Ga2S2Te in I41md, Ca replacing Ga, 25% Ca by AM05 => net spin magnetization integrated over the cell 1 μ_B, maximum local spin moment 0.232 μ_B
Ag2SeO3 in P21/c, Sb replacing Se, 1 in 8 by DFT-LDA => net spin magnetization integrated over the cell 1 μ_B, maximum local spin moment 0.317 μ_B